Calculated properties

1. Ba4AgIn (P4/mmm), (101) surface, 7.9 Å film: r2SCAN surface energy γ 0.39 J m-2
2. (010)-oriented MgY₂Te₄ surface (C2/m, #12), film thickness 4.3 Å: LDA (remark: doubtful: it includes the strain energy of another functional's geometry) surface energy γ 0.50 J m-2
3. Mg2Ru2Sn (P4/mbm), (100) surface, 6.6 Å film: HSE06 (remark: doubtful: it includes the strain energy of another functional's geometry) surface energy γ 1.50 J m-2
4. Ca2LaZn3 (P4/mmm), (110) surface, 10.2 Å film: HSE06 (remark: doubtful: it includes the strain energy of another functional's geometry) surface energy γ 0.70 J m-2
5. (10-10)-oriented Sc₃IrGa₂Al₃ surface (P-62m, #189), film thickness 17.2 Å: PBEsol surface energy γ 1.79 J m-2
6. (110)-oriented BaCaZn surface (P4/mmm, #123), film thickness 5.5 Å: SOGGA (remark: doubtful: it includes the strain energy of another functional's geometry) surface energy γ 0.50 J m-2
7. (110)-oriented Sr₂MgZn surface (Fm-3m, #225), film thickness 8.4 Å: HSE06 (remark: doubtful: it includes the strain energy of another functional's geometry) surface energy γ 0.51 J m-2
8. (010)-oriented SrMg₂O₃ surface (Immm, #71), film thickness 4.1 Å: SevenNet-0+D3(BJ) (machine-learned potential) surface energy γ 1.14 J m-2